Computed values

The band of the rock of CH2 bonded to C and Si (mixed with the symmetric Si-O stretch of O bonded to C and Si; 2 modes per cell) at the reacting site after the step Si-H* + Si(nPr)(OMe)3 → Si-Si(nPr)(OMe)2* + MeOH on Si(100)-(2×1), with one H on each dimer atom (1.2 nm² cell) was studied in r2SCAN+rVV10 (remark: not checked against measurements; this method's intensities are noisy on Si and Ge, and weak ones by twofold or more; the product may have lower forms), where its I_IR per cell (E ⊥ surface) equals 36 km/mol.

Within PBEsol, the band of the Si-O stretch of OH bonded to Si (mixed with the motion of the slab's own bonds; 2 modes per cell) at the reacting site after the step O-H* + HfBr4 → O-HfBr3* + HBr on low-cristobalite SiO2(101) (single-silanol coverage: 4.9 nm⁻²) (1.6 nm² per periodic cell) (remark: not checked against measurements; the product may have lower forms; rough, from few k-points) is found to have an IR intensity per cell summed over both in-plane directions of 83 km/mol.

The band of the bend of OH bonded to two Al (the highest in wavenumber of 3 such; 8 modes per cell) at the reacting site before the step O-H* + MoOCl4 → O-MoOCl3* + HCl on surface-hydroxylated α-Al2O3(0001) with bridge-bonded OH at an areal density of 15.3 nm⁻² (1.4 nm² per periodic cell) was studied in rev-vdW-DF2 (remark: not checked against measurements; less sure, as it couples to atoms that were held), where its I_IR per cell (E ⊥ surface) equals 48 km/mol.

Within PBEsol, the band of the antisymmetric C-H stretch of CH3 bonded to Si (4 modes per cell) at the reacting site after the step N-H* + SiMe3Cl → N-SiMe2Cl* + CH4 on β-Si3N4(0001) with 6.0 NH2/nm² and 6.0 NH/nm² (1.5 nm² per periodic cell) (remark: not checked against measurements; the product may have lower forms) is found to have an I_IR per cell (E ⊥ surface) of 3.0 km/mol.

Within r2SCAN+rVV10, the band of the Hf-O stretch of OH bonded to Hf (one mode per cell) at the reacting site before the step (O)2HfCl2* + H2O → (O)2HfCl(OH)* + HCl (earlier: HfCl4 binds at O-H and loses Cl as HCl, then the grafted group loses Cl as HCl to another O-H) on hydroxylated monoclinic HfO2(-111), with 2.3 terminal OH and 2.3 bridging OH per nm² (1.3 nm² cell) (remark: not checked against measurements) is found to have an I_IR per cell (E ⊥ surface) of 37 km/mol.

Within rev-vdW-DF2, the band of the Ge-Si stretch of SiH3 bonded to Ge (one mode per cell) at the reacting site before the step SiH3* → SiH* + H2(g) (at two bonded surface atoms (Ge-SiH3 and Ge-H)) on H-terminated Ge(110) (apart from the reaction site) (1.4 nm² per periodic cell) (remark: not checked against measurements) is found to have an I_IR per cell (E ⊥ surface) of 0.0 km/mol.

The band of the torsion of CH3 bonded to N (mixed with the torsion of CH3 bonded to C; one mode per cell) at the reacting site after the step N-H* + Hf(NEtMe)4 → N-Hf(NEtMe)3* + HNEtMe on AlN(10-10) fully covered with Al–NH2 and N–H groups (one adsorbate per top-layer Al or N) (0.9 nm² per periodic cell) was studied in r2SCAN+rVV10 (remark: not checked against measurements; noisy force constants; the product may have lower forms; less sure, as it couples to atoms that were held), where its I_IR per cell (E ⊥ surface) equals 0.0 km/mol.

The band of the O-H stretch of OH bonded to two Zr (the lower in wavenumber of 2 such; one mode per cell) at the reacting site after the step O-H* + HfCl4 → O-HfCl3* + HCl on hydroxylated monoclinic ZrO2(-111), with 4.5 bridging OH per nm² (1.3 nm² cell) was studied in r2SCAN+rVV10 (remark: not checked against measurements; the product may have lower forms), where its I_IR per cell (E ⊥ surface) equals 22 km/mol.